r²SCAN predicts that the cesium thallium telluride CsTlTe in P3m1, #156 has a formation energy of -0.80 eV per atom.

MACE-MPA-0 (machine-learned potential) gives intermetallic CaAuAl₆ in P4/mmm, #123 an elastic constant C44 of 37.00 GPa, a Poisson's ratio (Hill average) of 0.302, a longitudinal speed of sound in a polycrystal of 5.222 km/s, a transverse speed of sound in a polycrystal of 2.781 km/s and an elastic Debye temperature of 340.7 K.

r²SCAN predicts that IrNiCu2 in Pmm2 has a theoretical band gap of 0.00 eV.

optPBE-vdW gives Pb₂Br₂ICl in Pm, #6 a volume of 38.1 Å³ per atom.